First-principles data

amorphous In-Zn-O with In:Zn = 1:5, O atom (bonded to 4 Zn at 1.91 to 2.05 Å), no defects, quench #4; HSE06 on r2SCAN geometries (remark: such values missed their lab check; a learned potential made the glass); ¹⁷O QCC (C_Q) 1.86 MHz
amorphous Ga-Zn-O with Ga:Zn = 1:2, O atom (bonded to 1 Ga and 2 Zn at 1.83 to 1.85 Å), no defects, quench #7; HSE06 on r2SCAN geometries (remark: such values missed their lab check; a learned potential made the glass); ¹⁷O QCC (C_Q) 5.65 MHz